CCSD(T) with measured sublimation enthalpies predicts that the reaction Rh(MeCp)(chd)(g) + 9/4 (CH3)3CNH2(g) → Rh(s) + 75/8 C2H4(g) + 9/4 HCN(g) (chd: 1,3-cyclohexadiene) has a ΔrH(298 K) of 8.86 eV.
ωB97M(2) with measured sublimation enthalpies gives the reaction RuH2(PF3)4(g) + 1/2 O2(g) → Ru(s) + 4 PF3(g) + H2O(g) (remark: the same calculation in ωB97M-V missed its lab check) a ΔrH(298 K) of 0.11 eV.
ωB97M(2) with measured sublimation enthalpies predicts that the reaction IrCl(CO)3(g) + 1/6 (CH3)2NNH2(g) → Ir(s) + 1/3 HCN(g) + 3 CO(g) + HCl(g) (remark: the same calculation in ωB97M-V missed its lab check) has a ΔrH(298 K) of 2.14 eV.
ωB97M(2) with measured sublimation enthalpies gives the heterogeneous reaction MoCl₅(gas) + 5 SiH(CH₃)₃(gas) → Mo(solid) + 5 SiCl(CH₃)₃(gas) + 5/2 H₂(gas) (remark: the same calculation in ωB97M-V missed its lab check) a ΔrH(298 K) of -5.85 eV.